DFT results

formula  case  method  remark  stretching force constant between F and C (the nearest C) [eV/Å²]  stretching force constant between F and C (the 2nd nearest C) [eV/Å²]  stretching force constant between F and C (the 3rd nearest C) [eV/Å²]  stretching force constant between F and C (the 4th to 5th nearest C) [eV/Å²]
cubic diamond (carbon)  F interstitial (F_{i}), neutral, 1 unpaired electron  DFT-PBEsol  from a small supercell, whose images affect the defect strongly; rough, as an atom is too loosely held to be harmonic  25.1  3.2  15.8  13.9